Calculated properties

We ran DFT-PBE on Ta₄Co₂N (space group Fd-3m) and found that its density of states within about 0.4 eV of the Fermi level is 0.926 states/eV per atom, its spin polarisation near the Fermi level is -13.49 % and its largest spin moment on one atom is 0.832 μB.

We ran DFT-PBE on the (101) surface of β-Cu2HgI4 (space group I-42m) (5.6 Å film) and found that its mean distance to the nearest neighbour is 2.574 Å, its distance between the film's outermost nuclei is 4.450 Å and its shortest distance between two atoms is 2.527 Å.

When La2I3Br3 (space group P3) is calculated with DFT-PBEsol, the lattice constant a is 8.283 Å and the lattice constant c is 4.538 Å.

We ran PET-OMat-S (machine-learned potential) on SnGeSe4 (space group C2/m) (remark: doubtful: it includes the strain energy of another functional's geometry) and found that its formation energy is -0.20 eV per atom.

We ran DFT (LDA) on the neutral point defect Ge_Mo in MoGeSi (space group I4mm) (27-atom supercell, referenced to the pure elements) and found that its formation energy is 4.77 eV.

When the (110) surface plane of B1 CdO (film 5.1 angstroms in thickness) is calculated with MACE-MPA-0 (machine-learned potential), the surface energy is 1.16 J/m². Experimentally, CdO (Fm-3m) has a mean surface energy of 0.5 J/m² (rough surface enthalpy from heat of dissolution of powder, heat of solution calorimetry).

We ran PBE+D3(BJ) on Cl substituting for S (site 1 of 4) in InGa3S4 (space group P3m1) (1 in 16) (remark: doubtful: the moment doesn't fit the electron count, so bands are partly filled on this k-mesh) and found that its computed widest gap near the Fermi level is 0.632 eV and its computed gap between filled and empty levels is 0.000 eV.

When the (010) surface of RuCuBC (space group Amm2) (5.3 Å film) is calculated with rev-vdW-DF2, the work function is 5.23 eV.

When the (11-20) surface of MoP (space group P-6m2) (8.0 Å film) is calculated with DFT (LDA), the density of states within about 0.2 eV of the Fermi level is 0.936 states/eV per atom.

When the (110) surface plane of B1 PbS (film 4.3 angstroms in thickness) is calculated with PW91 (remark: doubtful: it includes the strain energy of another functional's geometry), the surface energy is 0.19 J/m².

We ran rev-vdW-DF2 on the neutral point defect V_Li in LiGa (space group Fd-3m) (32-atom cell, Li-rich growth conditions) (remark: doubtful: it includes the strain energy of another functional's geometry) and found that its formation energy is -0.29 eV.

When a neutral Li interstitial in InAlN2 (space group P3m1) (36-atom cell) is calculated with DFT (r2SCAN), the largest shift of a host atom is 0.104 Å.